First-principles data

## 1L-HfNI/1L-HfS2
r2SCAN+rVV10 with HSE06 band edges results
remark: this method failed a lab check: barrier for holes
VBM of HfS2 relative to HfNI: -1.645 eV